{"formula": "gas-phase reaction TaCl4(OtBu) → TaCl3(OtBu) + Cl", "xc": "a collision-limit estimate on r2SCAN-D4//PBE0-D3(BJ)", "remark": "not checked against measurements", "log10 of an upper bound on the high-pressure rate constant in s⁻¹ (200 °C)": -25.0, "log10 of an upper bound on the high-pressure rate constant in s⁻¹ (300 °C)": -17.6, "log10 of an upper bound on the high-pressure rate constant in s⁻¹ (400 °C)": -12.4}
{"formula": "Cu", "sg": "Fm3̄m", "case": "Ir solute substituting for Cu at the 60° dislocation with Burgers vector 1/2⟨110⟩, Burgers vector b = 1/2⟨110⟩, ξ = ⟨110⟩, glide on (111), linear defect density of 1 per 7.6 Å", "xc": "PBEsol", "distance from Ir to its nearest atom (in the bulk) [Å]": 2.54, "Löwdin charge of Ir (in the bulk) [e]": -0.49}
{"formula": "gallium zinc oxide (amorphous, 2 Ga per 1 Zn)", "case": "Ga atom (neighbours O at 1.80, 1.80 and 1.92 Å; nearest metal Ga at 2.80 Å; 1.65 Å from the defect) with the most spin in its sphere at an O vacancy holding one H (charge 0; as H on metal; the missing O was bonded to 2 Ga and 1 Zn; nearest metals Ga at 1.6 Å, Ga at 1.8 Å, Zn at 2.1 Å, Ga at 3.2 Å and Ga at 3.3 Å)", "xc": "HSE06 on r2SCAN geometries", "remark": "a learned potential made the glass; this form is never the stable one in HSE06", "net s spin on the atom (in its PAW sphere) [electrons]": 0.058, "net p spin on the atom (in its PAW sphere) [electrons]": 0.099, "net d spin on the atom (in its PAW sphere) [electrons]": 0.016}
{"formula": "H-covered 4H-SiC(0001)", "case": "neutral Ga atom on Si's site, 0.98 nm² cell", "xc": "r2SCAN+rVV10", "mean length of the Ga atom's bonds to the host (in the top atomic layer) [Å]": 2.04, "mean length of the Ga atom's bonds to the host (in the top atomic layer, without that site's H) [Å]": 2.42}
{"formula": "gas-phase reaction Si(CH2Ph)Cl3 → SiCl3 + CH2Ph", "xc": "ωB97M-V//PBE0-D3(BJ)", "bond dissociation enthalpy at 298 K [kJ/mol]": 344.4, "Gibbs energy of reaction at 298 K and 1 bar [kJ/mol]": 289, "Gibbs energy of reaction at 500 K and 1 bar [kJ/mol]": 248, "Gibbs energy of reaction at 700 K and 1 bar [kJ/mol]": 207}
{"formula": "clean Pt(111) surface", "case": "(benzene)(1,3-cyclohexadiene)ruthenium adsorbed, supercell area 1.07 nm², p_gas = 10 Pa", "xc": "transition-state theory on rev-vdW-DF2//r2SCAN+rVV10", "remark": "this method missed its lab check on desorption; a lower, reacted state exists; its electronic state is in doubt", "log10 of the equilibrium fractional coverage by the intact molecule, ignoring reactions (250 °C)": -1.7}
{"formula": "the reaction TaI5(g) + 13/8 Si2Cl6(g) + 39/8 H2(g) → TaSi2(s) + 5/4 SiI4(g) + 39/4 HCl(g)", "xc": "CCSD(T) with measured sublimation enthalpies and rev-vdW-DF2's formation energy of the solid", "reaction enthalpy at 298 K [eV]": 5.35}
{"formula": "Cu(dmap)2 adsorbed on Al-terminated θ-CuAl2(001) precovered with 3.8 CH3 per nm²", "case": "1.83 nm² cell, dmap: 1-dimethylamino-2-propoxide", "xc": "rev-vdW-DF2", "remark": "this method missed its lab check on clean surfaces; the surface itself rearranges; the layer rearranges into a higher form than its reference, and a lower one may exist; the search may have missed a lower arrangement of the layer; it binds differently on the clean surface", "change in adsorption energy from the clean surface (positive if weaker) [eV]": 0.03}
{"formula": "nickel silicide NiSi₂", "sg": "Fm3̄m", "case": "free-standing (111) slab, 0.62 nm thick,, 6 atomic layers, Si termination top and bottom, bulk-truncated d12(Si–Ni) = 0.78 Å, ordered N adatoms (8 nm⁻²) on the top face only", "xc": "RPBE on rescaled r2SCAN geometries", "density of states at the Fermi level (per atom of the conductor) [states/(eV atom)]": 0.284}
{"formula": "the reaction Al(CH3)3I* + TiI3* → Al(CH3)2I* + Ti(CH3)I3* on Al-terminated Al3Ti(110)", "xc": "harmonic transition-state theory on optB88-vdW//rev-vdW-DF2", "remark": "the same calculation in rev-vdW-DF2 missed its lab check on barriers; an adsorbate has partly split; only an estimate, as no saddle converged", "log10 of the backward rate constant in s⁻¹ (300 °C, per site at unit coverages)": 6.8}
{"formula": "alpha-quartz SiO2", "sg": "P3221", "case": "B on Si's site, net spin 2 μB at charge +1 and 1 μB at charge 0, in a metastable form at charge +1", "xc": "HSE06", "remark": "the same atoms are lower as another defect; the carrier changes its orbital on the way; from an extrapolated curve; such barriers missed their lab check, and real ones can be far lower", "classical capture barrier from the configuration-coordinate curves (hole capture at charge 0) [eV]": 0.32, "Marcus capture barrier (hole capture at charge 0) [eV]": 0.27}
{"formula": "a-InGaZnO₄", "case": "O atom (bonded to 2 Ga and 1 Zn; 3.75 Å from the defect) at interstitial H (charge +1; as a hydroxyl; nearest metals Ga at 2.4 Å, Zn at 2.6 Å, Ga at 2.6 Å, Ga at 3.1 Å and Zn at 3.1 Å)", "xc": "r2SCAN", "remark": "such values missed their lab check; a learned potential made the glass; the sign means little, as η is near 1", "quadrupole coupling C_Q of ¹⁷O [MHz]": -3.77, "field-gradient asymmetry η": 1}